Computed values

## a-InGaZnO4 (cooling rate 3 K/ps), O atom (bonded to 2 In and 1 Zn; 2.66 Å from the defect) at interstitial H (charge -1; as H on metal; nearest metals Zn at 1.6 Å, Zn at 1.7 Å, Ga at 2.7 Å, In at 2.9 Å and In at 3.3 Å)
r2SCAN results
remark: not checked against measurements; a learned potential made the glass; usually not the lowest form at this charge; without the cell's charged background, about 0.2 eV higher per unit of positive charge; with the core hole its sign may differ
initial-state oxygen 1s core-electron binding energy minus its mean value in the film without defects: -0.87 eV
defect-induced initial-state shift in the O 1s binding energy of the same atom: -0.40 eV